compound & space group & case & theory & remark & result \\
\hline
amorphous In-Ga-Zn oxide (In:Ga:Zn = 2:1:3) & - & metal with a share of the trapped electrons at an O vacancy holding one H (charge -1; with two electrons trapped on metals) & HSE06 ΔSCF on r²SCAN geometries & not checked against measurements; a learned potential made the glass; without the cell's charged background, about 0.2 eV higher per unit of positive charge; most sites may ionize in a larger cell; some sites aren't minima in HSE06; some sites include a lasting rearrangement of the glass; most sites are probably less stable than at charge +1 & ΔE$_B$(Zn 2p) relative to the Zn average in the defect-free film (mean of 10 sites where the atom is Zn) -0.07 eV; Zn 2p binding energy minus its mean value in the defect-free film (minimum over 10 Zn sites) -0.53 eV; E$_b$(Zn 2p, highest of 10 Zn sites) − E$_b$(Zn 2p, defect-free film mean) 0.52 eV \\
cubic Mo & #229 & Al-B pair (Al on Mo's site and interstitial B), 2.21 Å pair in a 108-site cell, 4 host atoms common to both first shells, B–Mo coordination number 5 & r²SCAN & not checked against measurements; too high if a lone guest has a lower form; the interaction reaches far, so further shells and periodic images may matter & binding energy E$_b$ (positive values indicate an attractive interaction) -0.310 eV \\
rhenium interstitial in amorphous W$_2$C & - & relaxation started from the biggest holes in the network, averaged over sites & PBEsol on r²SCAN geometries & the same calculation in r2SCAN missed its lab check; a learned potential made the glass; the glass settled further at some sites; other atoms move most in some hops; single hops understate the barrier to diffusion & smallest single-jump activation barrier 2.36 eV \\
(101) surface of α-cristobalite SiO$_2$ with a single-silanol density of 4.9 nm⁻² & - & etch step (*O)SnF3 + HF(g) + H2O(g) → *OH + H2O(g) + SnF4(g) (HF breaking the last Sn-O back bond, with H2O as the proton's relay; once the site has reacted with 2 HF; Sn in place of the reacting Si atom; the site also has a dative bond to *OH), computational cell spanning 1.63 nm² in the surface plane & HSE06-D3(BJ)//r²SCAN+rVV10 & r2SCAN+rVV10 missed its lab check on barriers; a barrierless path may exist; a higher saddle may lie on the way; the saddle covers only a later part of the step & transition-state energy relative to the separated reactants -0.31 eV \\
O-terminated TiN(111) (a full O layer at the next N sites) with H on 1/3 of the O atoms & - & band of the antisymmetric deformation of CH3 bonded to Si (6 modes per cell) at the reacting site after the step O-H* + SiMe3(NMe2) → O-SiMe3* + HNMe2, cell covering 0.9 square nanometres & r²SCAN+rVV10 & not checked against measurements; an idealized termination; the product may have lower forms & infrared intensity I$_⊥$ (per cell, field perpendicular to the surface plane) 12 km/mol \\
InN & - & lanthanum-for-indium substitution (La$_{In}$), electrically neutral & GGA-PBEsol & the host's gap nearly or wholly closes in this functional & La–N stretching force constant for the 3 nearest N neighbors 6.5 eV/Å²; spring constant along the line from lanthanum to the 4th closest nitrogen atom 5.6 eV/Å² \\
zinc-blende AlAs & F-43m & Si on Al's site next to a vacancy of As, charge 0, atom: As with 3 Al at 2.45 to 2.47 Å and 1 Si at 2.46 Å, 2.5 Å from the defect & r²SCAN ΔSCF & such values missed their lab check; one k-point can split like atoms by about 0.3 eV & As 3d core-level binding energy shift from the defect-free crystal 0.01 eV; initial-state contribution to the As 3d core-level shift relative to the perfect crystal 0.12 eV; final-state contribution to the As 3d core-level shift relative to the perfect crystal -0.11 eV \\
rhombohedral LaAlO3 & R-3c & Ca on La's site, net spin 1 μB at charge 0 and 0 μB at charge -1 & HSE & - & E(0/1−) - E$_{VBM}$ 0.27 eV; E$_{CBM}$ - E(0/1−) 5.20 eV \\